hexagonal La2O3 (space group P-3m1), interstitial Al | DFT-r2SCAN (remark: may be far off, from a poor partition) | QTAIM charge of the Al atom with the defect in the 0 charge state 1.43 e | QTAIM charge of the Al atom with the defect in the -1 charge state 1.42 e
BiSbTe3 (space group P2/m), interstitial Al, an ordered alloy | r²SCAN+rVV10 | QTAIM charge of the Al atom with the defect in the +3 charge state 2.03 e | QTAIM charge of the Al atom with the defect in the +1 charge state 1.90 e